Simulation summary

At the ωB97M-V/SMD//B3LYP-D4 level, the aqueous cleavage of the Si-O bond of Si(OH)3-OTi(OH)3 (a cluster model of a silicate of Ti) by HF (3 further explicit waters, etchant at 1 mol/L, associative path) (remark: this method missed its lab check; the metal has fewer neighbors than in many solids, so may react far more easily than its film; the metal may hold too few waters; forms with a further bridge, which can be much lower, were left out) shows a contribution of the gas-phase electronic energy to Δ‡G at T = 25 °C of -31.9 kJ/mol, a continuum solvation correction ΔΔG_solv to the free-energy barrier at 25 °C of 8.1 kJ/mol, a ΔZPE term of the free-energy barrier ΔG‡ at 25 °C of 14.7 kJ/mol, a thermal correction to ΔH‡ at 25 °C (ZPE not included) of -5.0 kJ/mol and an entropic barrier −TΔS‡ at 25 °C of 63.1 kJ/mol. According to ωB97M-V/SMD//B3LYP-D4, the cleavage of the Ga–O bond by NH3 in water for the Ga(OH)2(H2O)-OGa(OH)2(H2O) cluster model of Ga2O3 (3 further explicit waters, etchant at 1 mol/L, a path on which the metal first binds the new group) (remark: this method missed its lab check; the metal has fewer neighbors than in many solids, so may react far more easily than its film; the metal may hold too few waters; ωB97M-V's barriers on metals are below measured ones; forms with a further bridge, which can be much lower, were left out) has a contribution of the gas-phase electronic energy to Δ‡G at T = 25 °C of 38.3 kJ/mol, a continuum solvation correction ΔΔG_solv to the free-energy barrier at 25 °C of 6.8 kJ/mol, a ΔZPE term of the free-energy barrier ΔG‡ at 25 °C of -6.6 kJ/mol, a thermal correction to ΔH‡ at 25 °C (ZPE not included) of 0.0 kJ/mol and an entropic barrier −TΔS‡ at 25 °C of -0.2 kJ/mol. According to ωB97M-V/SMD//B3LYP-D4, OH⁻ attack on the phosphosilicate glass (PSG) model cluster Si(OH)3-OPO(OH)2 in water with rupture of the Si–O bond (3 further explicit waters, etchant at 1 mol/L, associative path) (remark: this method missed its lab check) has a contribution of the gas-phase electronic energy to Δ‡G at T = 25 °C of 2.5 kJ/mol, a continuum solvation correction ΔΔG_solv to the free-energy barrier at 25 °C of 52.8 kJ/mol, a ΔZPE term of the free-energy barrier ΔG‡ at 25 °C of -9.0 kJ/mol, a thermal correction to ΔH‡ at 25 °C (ZPE not included) of -2.9 kJ/mol and an entropic barrier −TΔS‡ at 25 °C of 6.2 kJ/mol. According to ωB97M-V/SMD//B3LYP-D4, the aqueous oxidation of the Ge-H bond of Ge(GeH3)2(SiH3)-H (a cluster model of SiGe) by H2O2 (3 further explicit waters, etchant at 1 mol/L, one-step oxidation) (remark: this method missed its lab check; B3LYP-D4 and ωB97M-V disagree, so the saddle may be misplaced; probably too high, as this functional overestimates saddles with a long O-O bond; ωB97M-V's barriers for Ge and SiGe are far above those from measured etch rates) has a contribution of the gas-phase electronic energy to Δ‡G at T = 25 °C of 76.7 kJ/mol, a continuum solvation correction ΔΔG_solv to the free-energy barrier at 25 °C of 34.6 kJ/mol, a ΔZPE term of the free-energy barrier ΔG‡ at 25 °C of -6.1 kJ/mol, a thermal correction to ΔH‡ at 25 °C (ZPE not included) of 1.8 kJ/mol and an entropic barrier −TΔS‡ at 25 °C of 49.5 kJ/mol. According to ωB97M-V/SMD//B3LYP-D4, the aqueous cleavage of the B-O bond of [B(OH)3-OSiH3]⁻ (a cluster model of borosilicate glass) by acid hydrolysis with H3O⁺ (3 further explicit waters, etchant at 1 mol/L, dissociative path) (remark: this method missed its lab check) has a contribution of the gas-phase electronic energy to Δ‡G at T = 25 °C of 43.5 kJ/mol, a continuum solvation correction ΔΔG_solv to the free-energy barrier at 25 °C of -8.2 kJ/mol, a ΔZPE term of the free-energy barrier ΔG‡ at 25 °C of -3.3 kJ/mol, a thermal correction to ΔH‡ at 25 °C (ZPE not included) of -0.5 kJ/mol and an entropic barrier −TΔS‡ at 25 °C of 1.1 kJ/mol. At the ωB97M-V/SMD//B3LYP-D4 level, HF2⁻-mediated In–O bond scission in the In2O3 model cluster In(OH)2(H2O)-OIn(OH)2(H2O) in water (3 further explicit waters, etchant at 1 mol/L, a path on which the metal first binds the new group) (remark: this method missed its lab check; the metal has fewer neighbors than in many solids, so may react far more easily than its film; the metal may hold too few waters; ωB97M-V's barriers on metals are below measured ones; forms with a further bridge, which can be much lower, were left out) shows a contribution of the gas-phase electronic energy to Δ‡G at T = 25 °C of 58.8 kJ/mol, a continuum solvation correction ΔΔG_solv to the free-energy barrier at 25 °C of -17.6 kJ/mol, a ΔZPE term of the free-energy barrier ΔG‡ at 25 °C of -4.8 kJ/mol, a thermal correction to ΔH‡ at 25 °C (ZPE not included) of 0.0 kJ/mol and an entropic barrier −TΔS‡ at 25 °C of -1.4 kJ/mol. According to ωB97M-V/SMD//B3LYP-D4, the O–O-preserving pathway for Ge–N cleavage by H2O2(aq) in a Ge(OH)3-NH2 cluster representing the oxidized surface of germanium nitride (3 further explicit waters, etchant at 1 mol/L, associative path) (remark: this method missed its lab check) has a contribution of the gas-phase electronic energy to Δ‡G at T = 25 °C of -38.6 kJ/mol, a continuum solvation correction ΔΔG_solv to the free-energy barrier at 25 °C of 27.9 kJ/mol, a ΔZPE term of the free-energy barrier ΔG‡ at 25 °C of 3.9 kJ/mol, a thermal correction to ΔH‡ at 25 °C (ZPE not included) of -7.0 kJ/mol and an entropic barrier −TΔS‡ at 25 °C of 65.6 kJ/mol. According to ωB97M-V/SMD//B3LYP-D4, the Si–Si cleavage step in silicon wet etching by aqueous HF/acetic acid (cluster model Si(SiH3)2(OH)-SiH3) (3 further explicit waters, etchant at 1 mol/L, its parts already together, associative path) (remark: this method missed its lab check) has a contribution of the gas-phase electronic energy to Δ‡G at T = 25 °C of 54.9 kJ/mol, a continuum solvation correction ΔΔG_solv to the free-energy barrier at 25 °C of -26.9 kJ/mol, a ΔZPE term of the free-energy barrier ΔG‡ at 25 °C of 1.6 kJ/mol, a thermal correction to ΔH‡ at 25 °C (ZPE not included) of -0.1 kJ/mol and an entropic barrier −TΔS‡ at 25 °C of 57.3 kJ/mol. At the ωB97M-V/SMD//B3LYP-D4 level, the aqueous cleavage of the Ga-N bond of Ga(OH)2(H2O)-NHGa(OH)2(H2O) (a cluster model of GaN) by H2O2 (keeping its O-O bond) (3 further explicit waters, etchant at 1 mol/L, a path on which the metal first binds the new group) (remark: this method missed its lab check; the metal has fewer neighbors than in many solids, so may react far more easily than its film; the metal may hold too few waters; ωB97M-V's barriers on metals are below measured ones; forms with a further bridge, which can be much lower, were left out) shows a contribution of the gas-phase electronic energy to Δ‡G at T = 25 °C of 46.1 kJ/mol, a continuum solvation correction ΔΔG_solv to the free-energy barrier at 25 °C of 26.1 kJ/mol, a ΔZPE term of the free-energy barrier ΔG‡ at 25 °C of -5.0 kJ/mol, a thermal correction to ΔH‡ at 25 °C (ZPE not included) of -0.4 kJ/mol and an entropic barrier −TΔS‡ at 25 °C of 1.6 kJ/mol. At the ωB97M-V/SMD//B3LYP-D4 level, the aqueous wet-etch step in which NH3 breaks the Si-Cl bond of Si(SiH3)3-Cl (a cluster model for silicon previously etched with a halogen) (3 further explicit waters, etchant at 1 mol/L, associative path) (remark: this method missed its lab check; rough, as its top isn't a saddle) shows a contribution of the gas-phase electronic energy to Δ‡G at T = 25 °C of 165.7 kJ/mol, a continuum solvation correction ΔΔG_solv to the free-energy barrier at 25 °C of -185.4 kJ/mol, a ΔZPE term of the free-energy barrier ΔG‡ at 25 °C of 12.2 kJ/mol, a thermal correction to ΔH‡ at 25 °C (ZPE not included) of -1.4 kJ/mol and an entropic barrier −TΔS‡ at 25 °C of 55.6 kJ/mol. According to ωB97M-V/SMD//B3LYP-D4, the aqueous cleavage of the Hf-N bond of Hf(OH)3-NHHf(OH)3 (a cluster model of the oxidised surface of a nitride of Hf) by F⁻ (3 further explicit waters, etchant at 1 mol/L, a path on which the metal first binds the new group) (remark: this method missed its lab check; the metal has fewer neighbors than in many solids, so may react far more easily than its film; the metal may hold too few waters; ωB97M-V's barriers on metals are below measured ones; forms with a further bridge, which can be much lower, were left out) has a contribution of the gas-phase electronic energy to Δ‡G at T = 25 °C of 65.2 kJ/mol, a continuum solvation correction ΔΔG_solv to the free-energy barrier at 25 °C of 15.5 kJ/mol, a ΔZPE term of the free-energy barrier ΔG‡ at 25 °C of 4.4 kJ/mol, a thermal correction to ΔH‡ at 25 °C (ZPE not included) of -2.9 kJ/mol and an entropic barrier −TΔS‡ at 25 °C of 4.8 kJ/mol. At the ωB97M-V/SMD//B3LYP-D4 level, the aqueous cleavage of the Si-Si bond of SiH2(SiH3)-SiH3 (a cluster model of silicon) by F⁻ with NH4⁺ (3 further explicit waters, etchant at 1 mol/L, its parts already together, associative path) (remark: this method missed its lab check) shows a contribution of the gas-phase electronic energy to Δ‡G at T = 25 °C of 58.7 kJ/mol, a continuum solvation correction ΔΔG_solv to the free-energy barrier at 25 °C of 3.9 kJ/mol, a ΔZPE term of the free-energy barrier ΔG‡ at 25 °C of -7.3 kJ/mol, a thermal correction to ΔH‡ at 25 °C (ZPE not included) of -0.6 kJ/mol and an entropic barrier −TΔS‡ at 25 °C of 53.4 kJ/mol. At the ωB97M-V/SMD//B3LYP-D4 level, hydrolytic scission, facilitated by aqueous H3PO4, of the silicon–nitrogen bond in SiH(NH2)2-NHSiH3 (a cluster representing hydrogen-rich nitride or polysilazane) (3 further explicit waters, etchant at 1 mol/L, associative path) (remark: this method missed its lab check; probably overstates the barrier, as another protonated group would leave first; ωB97M-V's Si-N barriers are far below those from measured etch rates) shows a contribution of the gas-phase electronic energy to Δ‡G at T = 25 °C of 232.0 kJ/mol, a continuum solvation correction ΔΔG_solv to the free-energy barrier at 25 °C of -163.3 kJ/mol, a ΔZPE term of the free-energy barrier ΔG‡ at 25 °C of -1.1 kJ/mol, a thermal correction to ΔH‡ at 25 °C (ZPE not included) of -2.7 kJ/mol and an entropic barrier −TΔS‡ at 25 °C of 3.8 kJ/mol. At the ωB97M-V/SMD//B3LYP-D4 level, acid hydrolysis of the In–N bond in the InN cluster model In(OH)2(H2O)-NH2 by aqueous H3O⁺ (3 further explicit waters, etchant at 1 mol/L, hydrolysis) (remark: this method missed its lab check; the metal has fewer neighbors than in many solids, so may react far more easily than its film; the metal may hold too few waters; ωB97M-V's barriers on metals are below measured ones) shows a contribution of the gas-phase electronic energy to Δ‡G at T = 25 °C of 31.3 kJ/mol, a continuum solvation correction ΔΔG_solv to the free-energy barrier at 25 °C of 17.9 kJ/mol, a ΔZPE term of the free-energy barrier ΔG‡ at 25 °C of -2.5 kJ/mol, a thermal correction to ΔH‡ at 25 °C (ZPE not included) of -0.1 kJ/mol and an entropic barrier −TΔS‡ at 25 °C of 0.8 kJ/mol. At the ωB97M-V/SMD//B3LYP-D4 level, the wet-etch step in which HF and H3O⁺ in water jointly break the Si-O bond of the SiO2 cluster model Si(OSiH3)3-OH (3 further explicit waters, etchant at 1 mol/L, its parts already together, associative path) (remark: this method missed its lab check) shows a contribution of the gas-phase electronic energy to Δ‡G at T = 25 °C of -24.0 kJ/mol, a continuum solvation correction ΔΔG_solv to the free-energy barrier at 25 °C of 18.3 kJ/mol, a ΔZPE term of the free-energy barrier ΔG‡ at 25 °C of 13.7 kJ/mol, a thermal correction to ΔH‡ at 25 °C (ZPE not included) of -4.8 kJ/mol and an entropic barrier −TΔS‡ at 25 °C of 68.7 kJ/mol. At the ωB97M-V/SMD//B3LYP-D4 level, the aqueous cleavage of the Si-B bond of SiH2(OH)-BH3⁻ (a cluster model of boron-doped silicon) by F⁻ (3 further explicit waters, etchant at 1 mol/L, direct path with no adduct) (remark: this method missed its lab check; continuum solvation is poor at so high a charge) shows a contribution of the gas-phase electronic energy to Δ‡G at T = 25 °C of 351.6 kJ/mol, a continuum solvation correction ΔΔG_solv to the free-energy barrier at 25 °C of -257.3 kJ/mol, a ΔZPE term of the free-energy barrier ΔG‡ at 25 °C of 4.5 kJ/mol, a thermal correction to ΔH‡ at 25 °C (ZPE not included) of -6.9 kJ/mol and an entropic barrier −TΔS‡ at 25 °C of 66.2 kJ/mol.